SiGeO4 (space group No. 15)
functional: rigid-ion Morse (force field)
mixing energy relative to SiO2 and GeO2 in the C2/c structure: 10.24 meV per atom